Computed values

CuZn2(AsO4)2 (P-1) by r2SCAN+U with independent particles and r2SCAN+U's gap, at 589 nm -> birefringence Δn at 589 nm for a photon energy below the direct gap 0.191, refractive index n at 589 nm (below the direct band gap) 2.02
ScAlN2 (Pna2_1) by r2SCAN with independent particles and HSE06's gap, at 589 nm -> birefringence Δn at 589 nm for a photon energy below the direct gap 0.040, refractive index n at 589 nm (below the direct band gap) 2.30
orthorhombic La2Ti2O7 (Cmc2_1) by r2SCAN with independent particles and HSE06's gap, at 589 nm -> birefringence Δn at 589 nm for a photon energy below the direct gap 0.031, refractive index n at 589 nm (below the direct band gap) 2.22
ilmenite-type ZnTiO3 (R-3) by r2SCAN+rVV10 with independent particles and HSE06's gap, at 589 nm -> birefringence Δn at 589 nm for a photon energy below the direct gap 0.163, refractive index n at 589 nm (below the direct band gap) 2.27
Mg3ZnTe4 (P-43m) by r2SCAN+rVV10 with independent particles and G0W0's gap, at 589 nm -> birefringence Δn at 589 nm for a photon energy below the direct gap 0.000, refractive index n at 589 nm (below the direct band gap) 2.38
orthorhombic CaSnO3 by r2SCAN with independent particles and HSE06's gap, at 589 nm -> birefringence Δn at 589 nm for a photon energy below the direct gap 0.011, refractive index n at 589 nm (below the direct band gap) 1.95